Computed values

* an S vacancy with added F near the interface of amorphous HfO2 on monolayer WS2, 1.5 Å into the monolayer WS2 from interface 1: TASK (remark: one site in one model; one charge is only metastable; includes a wider rearrangement of the stack; its depth differs with its charge; the same calculation in HSE06 missed its lab check) E(0/-2) − E_v, 1L-WS2 1.83 eV, E(-2/-3) − E_v, 1L-WS2 2.09 eV